First-principles data

With B2GP-PLYP-D3(BJ)//ωB97X-D3(BJ), we obtain for gaseous InCp (name: (cyclopentadienyl)indium) (remark: not checked against measurements; more diffuse functions might bind the anion more; the ion is at best metastable) an adiabatic electron affinity (rearranged anion) of -0.20 eV and a vertical detachment energy of the rearranged anion of 0.09 eV.
With ωB97M-V//ωB97X-D3(BJ), we obtain for gaseous SiCl2(NSi2H6) (name: dichloro(disilylamido)silicon) (remark: not checked against measurements) an EA_ad of 2.76 eV.